Computed values

CoNi$_4$ (100) [C2/m], 3.5 Å thick film
functional: PBEsol
work function: 5.0 eV

Rh$_2$CoCu$_2$Al$_5$ (010) [Amm2], 8.3 Å thick film
functional: HSE06
remark: doubtful
work function: 4.8 eV

Mn2FeGa, (110) film, about 8 Å thick, with Sn for the outermost Ga
functional: HSE06
remark: doubtful
work function: 4.3 eV

CaY$_2$Ag$_6$ (10$\bar{1}$0) [P6/mmm], 21.0 Å thick film
functional: LDA
work function: 3.7 eV

Rh$_2$In$_2$Sn, thin film exposing the (10$\bar{1}$0) face, with a thickness of about 8 Å, orientation given in the ordered crystal's own axes
functional: HSEsol+SOC
work function: 4.6 eV

MgAu$_2$Bi (110) [P4/mmm], 4.8 Å thick film
functional: HSE12s
work function: 3.8 eV

Hf2ZrS4Se2, Sc substituting for Zr in a sheet, 1 in 4
functional: r2SCAN+rVV10
remark: doubtful
work function: 6.8 eV

Hf3Zr2C2N3 [I4mm], (110) surface, 6.8 Å film
functional: r2SCAN+SOC
work function: 2.6 eV

ZrInSb$_2$ (010) [Amm2], 5.9 Å thick film
functional: HSE06
work function: 4.2 eV

Pt$_3$AuZn$_2$ (110) [P4/mmm], 4.0 Å thick film
functional: HSE06
work function: 5.1 eV

SrFe2NAs [Cmcm], (100) surface, 5.8 Å film
functional: PBEsol
work function: 3.7 eV

BaZn$_2$Al (11$\bar{2}$0) [R$\bar{3}$m], 6.6 Å thick film
functional: GAM
work function: 3.2 eV

HfTaCN (11$\bar{2}$0) [R$\bar{3}$m], 6.3 Å thick film
functional: HSE06
work function: 3.5 eV

AgAl$_3$ (110) [P4/nmm], 4.1 Å thick film
functional: optB86b-vdW
work function: 4.6 eV

Rh, (0001) film, about 13 Å thick, with Pd for the outermost Rh
functional: HSE06
work function: 5.0 eV

Sr$_3$As$_2$ (100) [Immm], 11.4 Å thick film
functional: HISS
work function: 3.3 eV